First-principles data

evGW0 from r2SCAN predicts that potassium sulfide (K2S) (space group No. 38) has a smallest direct gap from eigenvalue self-consistent GW0 of 4.45 eV.
DFT-r2SCAN gives the Ta3Co2Au2(001) surface (space group No. 139) a surface formation energy of 1.11 J m-2.
r2SCAN+rVV10 gives Sr4Th3Sn2As8 (space group R-3m) a magnetic moment per atom of 0.00 μ_B/atom.
DFT-r2SCAN predicts that Fe8Co11Ge4 (space group No. 111) has an atomic volume of 11.8 Å³ per atom.